{"compound": "orthorhombic AgRb2Br3", "space_group": "#62", "system": "Hg incorporated on the Ag sublattice, 1 of 8 replaced", "method": "PBEsol", "remark": "doubtful", "calculated largest Eg near the Fermi energy [eV]": 1.281}